Calculated properties

compound	space group	method	result
Y2I2Cl	C2/m	r²SCAN+rVV10	valence-band density-of-states effective mass 11 m_0; effective density of states in the valence band at room temperature 9.7e+20 per cm³; E(VB) − E(VB−1) 0.21 eV
Cs2Gd2Bi2S	I4/mmm	r²SCAN+rVV10	Gd 5d projected DOS at the Fermi level (states/eV per Gd atom) 0.13; Gd 4f projected DOS at the Fermi level (states/eV per Gd atom) 0.004; Bi 6s projected DOS at the Fermi level (states/eV per Bi atom) 0.006; Bi 6p projected DOS at the Fermi level (states/eV per Bi atom) 0.59; S 3p projected DOS at the Fermi level (states/eV per S atom) 0.045
PdIn$_2$Sn$_2$	I4$_1$/amd	hybrid DFT (HSE06)	calculated band gap E$_g$ 0.00 eV
BaSrHgAs$_2$	Cmc2$_1$	r²SCAN+rVV10	hole effective mass along the a axis 0.15 m_0; effective mass of holes in the b direction 0.51 m_0; m*$_h$,∥c 1.1 m_0